{"compound": "gaseous W(CO)4(PMe3)", "system": "name: tetracarbonyl(trimethylphosphine)tungsten", "method": "G0W0@ωB97X-D3(BJ)//ωB97X-D3(BJ)", "remark": "not checked against measurements", "vertical ionization energy from occupied level 13 (counted from the HOMO, degenerate levels as one) [eV]": 15.2, "vertical ionization energy from occupied level 14 (counted from the HOMO, degenerate levels as one) [eV]": 15.4, "vertical ionization energy from occupied level 15 (counted from the HOMO, degenerate levels as one) [eV]": 15.4, "vertical ionization energy from occupied level 16 (counted from the HOMO, degenerate levels as one) [eV]": 16.0, "vertical ionization energy from occupied level 17 (counted from the HOMO, degenerate levels as one) [eV]": 17.5, "vertical ionization energy from occupied level 18 (counted from the HOMO, degenerate levels as one) [eV]": 18.0}